Computed values

HfPd6Zn (space group P4/mmm), -0.75% equibiaxial strain in (001) / SevenNet-0 (machine-learned potential) / energy relative to the unstrained cell: 0.801 meV/atom / mean in-plane stress, positive in tension: -1.100 GPa